Computed values

With HSE06, we obtain for the point defect Cu_C in 4H-SiC [P6₃mc, no. 186] (site 2a, first coordination shell 4 × Si, average site–Si distance 1.89 Å) (remark: a further charge may be stable; a charge may not be stable; this method missed its lab check) a q_min (lowest stable charge state) of -2 e.